## α-cristobalite SiO2(101) surface with 4.9 single silanol groups per nm², band of the Mo-N stretch of N bonded to two C and Mo (3 modes per cell) at the reacting site after the step O-H* + Mo(NMe2)4 → O-Mo(NMe2)3* + HNMe2, lateral cell size 1.6 nm²
PBEsol results
remark: the product may have lower forms
mean bond distance of the stretching bonds: 1.935 angstrom

## clean GaAs(110), surface As atom (bonded to 3 Ga, and to W of the adsorbate; 0.2 Å below the adsorbate-free surface's top heavy atom) beside intact adsorbed WF6, at a coverage of 0.74/nm²
r²SCAN ΔSCF on r²SCAN+rVV10 geometries results
remark: its lab check passed, but had no case like this
As 3d5/2 binding energy shift relative to the substrate peak: 0.22 eV
As 3d5/2 CLS in the initial-state approximation, relative to the substrate peak: 0.15 eV
final-state term of ΔE_B(As 3d5/2) relative to the substrate peak: 0.07 eV

## N-doped amorphous Ga-Zn-O (one N_O, Ga:Zn = 1:1), on a fourfold O site with Ga (1.85, 1.89 Å) and Zn (2.12, 2.25 Å) neighbors in the pristine host, Fermi energy at the conduction band edge, with respect to ½N2 and ½O2
HSE06 results
remark: a learned potential made the glass; not checked against measurements, and a related check on crystals missed; one site in one model
E_f (q = +1): 6.55 eV
E_f (q = -1): 3.42 eV

## rock salt magnesium oxide, Cu_Mg, charge 0, spin 1/2, about D4h symmetry, nucleus: Cu with 6 O at 2.03 to 2.16 Å, part of the defect and with the most spin
r²SCAN on HSE06 geometries results
remark: not checked against measurements
⁶³Cu quadrupole coupling constant C_Q: -131 MHz

## gaseous Ta(CH3)2(OH)Cl2
ωB97X-D3(BJ) results
electric dipole moment: 4.22 D

## H-terminated Si(110) (apart from the reaction site), band of the rock of SiH3 bonded to Si (mixed with the motion of the slab's own bonds; 2 modes per cell) at the reacting site after the step SiH3CH3(g) → SiH3* + CH3* (at two bonded surface atoms (bare Si and bare Si)), lateral cell size 1.3 nm²
PBEsol results
remark: the product may have lower forms
harmonic band position averaged over modes with intensities as weights: 498 cm^-1

## cubic ordered Mg0.25Zn0.75Se (P-43m), B_Mg, chemically ordered alloy
DD-RSH-CAM results
remark: a charge may not be stable; a further charge may be stable; this method missed its lab check
highest stable defect charge state: 1 e
lowest value of q among the stable charge states: -1 e

## 4H-silicon carbide (P63mc), defect pair of carbon-site sulfur and silicon-site vanadium, 4H polytype, charge +2, spin 1/2, on the quasi-cubic site of C and the quasi-cubic site of Si, about Cs symmetry, nucleus: Si with 4 C at 1.86 to 1.93 Å, 2.67 Å from the atom with the most spin, mean of 2 alike
DD-PBE0 on HSE06 geometries results
spin density integrated over the atom's Voronoi cell: 0.014 electrons

## tetragonal SrTiO3 (I4/mcm), Cu on Ti's site, net spin 0 μB at charge +1 and 1 μB at charge 0
r²SCAN + one-dimensional multiphonon theory with HSE06 coupling results
remark: depends on the cell's size; may include a distortion of the host itself; such values missed their lab check badly, and real capture can be far faster
σ_p (direct multiphonon, 300 K, q = 0): 2.4e-16 cm²

## amorphous Ga-Zn-O with Ga:Zn = 5:1, Ga atom (bonded to 4 O; 3.12 Å from the defect) (the lower in shift of 2 such) at an O vacancy holding one H (charge -1; as H on metal; the missing O was bonded to 2 Ga and 1 Zn; nearest metals Ga at 1.6 Å, Ga at 1.6 Å, Zn at 2.3 Å, Ga at 2.9 Å and Ga at 3.1 Å)
r2SCAN results
remark: not checked against measurements; a learned potential made the glass; metals trap two of the electrons; without the cell's charged background, about 0.2 eV higher per unit of positive charge; with the core hole its sign may differ
Ga 1s binding energy shift without final-state effects, relative to the Ga average in the defect-free film: -0.52 eV
initial-state Ga 1s core-level binding energy shift relative to the same atom in the defect-free structure: -0.12 eV

## H2_ad → 2 H_ad on Mo(321) with a preadsorbed I layer of 6.3 atoms nm⁻², simulation cell of 1.11 nm² in the surface plane
optB88-vdW//rev-vdW-DF2 results
remark: the same calculation in rev-vdW-DF2 missed its lab check on clean surfaces' barriers; an adsorbed state may be short-lived; getting through the layer probably has a higher barrier; the saddle is mainly another motion than the bond's breaking
barrier height from the adsorbed reactant to the transition state: 0.14 eV

## cubic nickel disilicide (NiSi2) (Fm-3m), Na_Ni
RPBE on r²SCAN geometries results
remark: not checked against measurements
Na impurity formation energy, referenced to bulk Na and bulk Ni: 5.79 eV

## Si2H6* decomposition to 2 SiH3* on the acetylacetonate-covered Rh(111) surface (1.9 ligands/nm²), 1.57 nm² cell, acac: acetylacetonate
RPBE//rev-vdW-DF2 results
remark: not checked against measurements; an adsorbed state may be short-lived; only a state on top of the layer, and a chemisorbed one may have been missed; it may split as it lands
ΔE of reaction with adsorbates at infinite separation: -2.54 eV

## a-InGaZnO (In:Ga:Zn = 1:3:6), O atom (bonded to 2 Ga and 1 Zn at 1.81 to 1.98 Å), quenched, defect-free, sample ID 8
r2SCAN results
remark: such values missed their lab check; a learned potential made the glass
¹⁷O quadrupolar coupling constant C_Q: 4.93 MHz
electric field gradient asymmetry parameter: 0.61

## zinc blende gallium phosphide (F-43m), Sb_Ga, lowest-energy configuration for each charge state
DD-r²SCAN results
remark: not checked against measurements
Ω_rel for q = +1 with E_F at the valence-band maximum: 15.7 Å^3
relaxation volume ΔV_rel of the +1 charge state, Fermi energy at the conduction band edge: 12.8 Å^3
biaxial strain coefficient of the formation energy ((001) plane, tensile strain positive) in charge state +1, Fermi energy at the valence-band maximum: -102 meV/%
strain derivative of the defect formation energy under uniaxial tension along [110], charge state +1, Fermi level at the VBM: -50 meV/%

## a free-standing (101) film of 2 cation layers cut from tetragonal (P42/nmc) Hf0.5Zr0.5O2, indexed on a 3.6 × 3.6 × 5.2 Å cell, Hf and Zr in alternate planes, with 4 × (O replaced by 2 F) on each face per 45 Å² cell
r²SCAN+rVV10 results
remark: not checked against measurements; the film left that phase as it relaxed, and what it became depends on the search
mean bond length of F bound to 1 cation (at the face with the higher vacuum level): 1.88 Å
mean Bader charge of F bound to 1 cation (at the face with the higher vacuum level): -0.64 e
⟨M–F⟩ bond length of 2-coordinated F at the higher-vacuum-level termination: 2.11 angstrom
⟨q_Bader⟩ of F bound to 2 cations at the higher-E_vac surface: -0.73 e
⟨M–F⟩ bond length of 3-coordinated F at the higher-vacuum-level termination: 2.26 angstrom
⟨q_Bader⟩ of F bound to 3 cations at the higher-E_vac surface: -0.78 e

## amorphous HfO2 surface carrying 6.7 × 10¹⁴ OH/cm², band of the antisymmetric deformation of CH3 bonded to Si (6 modes per cell) at the reacting site after the step O-H* + SiMe3(NMe2) → O-SiMe3* + HNMe2, lateral cell size 1.2 nm²
r²SCAN+rVV10 results
remark: such values missed their lab check in r2SCAN+rVV10; one small patch, and a learned potential made the glass; the product may have lower forms
harmonic band position averaged over modes with intensities as weights: 1452 cm^-1
harmonic frequency with H replaced by D: 1048 cm^-1

## non-crystalline Ga2O3, Ga atom (bonded to 5 O at 1.87 to 2.09 Å) (the higher in coupling of 2 such), quenched, defect-free, sample ID 6
r2SCAN results
remark: such values missed their lab check; a learned potential made the glass
⁷¹Ga quadrupole coupling C_Q (eQV_zz/h): 22.3 MHz
electric field gradient asymmetry parameter: 0.82

## amorphous Ga-Zn-O with Ga:Zn = 1:5, Zn atom (bonded to 5 O; 3.64 Å from the defect) at an O vacancy holding one H (charge +1; as H on metal; the missing O was bonded to 4 Zn; nearest metals Zn at 1.9 Å, Zn at 2.0 Å, Zn at 2.0 Å, Zn at 2.4 Å and Zn at 3.1 Å)
r2SCAN results
remark: such values missed their lab check; a learned potential made the glass
⁶⁷Zn quadrupole coupling C_Q (eQV_zz/h): -12.8 MHz
electric field gradient asymmetry parameter: 0.28

## Pd diffusion in bulk Ir
PBEsol results
remark: the same calculation in r2SCAN missed its lab check
energy difference between substitutional Pd and the most stable state of Pd there: 0.00 eV
energy of the Pd_Ir–V_Ir pair relative to the most stable Pd state there: 1.80 eV

## a-InGaZnO (In:Ga:Zn = 3:1:1), In atom (with a share of the trapped electrons; neighbours O at 2.15, 2.17 and 2.26 Å; nearest metal Zn at 2.52 Å; 2.68 Å from the defect) at interstitial H (charge -1; as a hydroxyl; nearest metals In at 2.4 Å, In at 2.7 Å, In at 2.7 Å, In at 3.0 Å and Ga at 3.2 Å)
r2SCAN results
remark: not checked against measurements; a learned potential made the glass; the structure isn't a minimum in HSE06; it may ionize in a larger cell; metals trap two of the electrons, and in HSE06 such forms are almost never as stable as charge +1; without the cell's charged background, about 0.2 eV higher per unit of positive charge; with the core hole its sign may differ
In 1s binding energy shift without final-state effects, relative to the In average in the defect-free film: 0.38 eV
initial-state In 1s core-level binding energy shift relative to the same atom in the defect-free structure: 0.06 eV

## monolayer SnGeSSe adopting the SnS structure, with Ge and Se located above Sn and S, relaxed from a polar initial structure
LDA results
remark: not checked against measurements
effective charge from the dipole moment per metal atom divided by its polar displacement: 5.5 e

## Ru (P63/mmc), Ar trapped at a vacancy
PBEsol on rescaled r²SCAN geometries results
remark: not checked against measurements; the small cell strains the interstitial, raising its energy
base-10 logarithm of the number of vacancies per host atom needed to bind half of the argon atoms at 100 °C: -111.8
base-10 logarithm of the number of vacancies per host atom needed to bind half of the argon atoms at 400 °C: -62.4
base-10 logarithm of the number of vacancies per host atom needed to bind half of the argon atoms at 800 °C: -39.6

## aqueous conversion of [Bi(C2H7O7P2)(H2O)7]²⁺ (dodecahedral, singlet, ligand bound by 1 phosphoryl O, protonated at alcohol O and phosphoryl O ×3) to [Bi(C2H7O7P2)(H2O)6]²⁺ (square antiprismatic, singlet, ligand bound by 2 phosphoryl O, protonated at alcohol O and phosphoryl O ×3), balanced by liquid water; ligand, in any protonation state: 1-hydroxyethane-1,1-diphosphonate
PBE0-D3(BJ)/SMD//B3LYP-D4 with no outer waters results
remark: not checked against measurements
ΔG°(25 °C): -6.4 kJ mol⁻¹